1. Ru3Pt (Pm-3m): DFT-PBEsol density of states N(E) averaged over approximately E_F ± 0.2 eV 0.987 states/eV per atom, ⟨v_F⟩ 6.135 10⁵ m/s, Voigt–Reuss–Hill shear modulus 210.4 GPa, polycrystalline Young's modulus (Hill) 522.3 GPa, stiffness matrix element C11 547.3 GPa, stiffness matrix element C12 231.0 GPa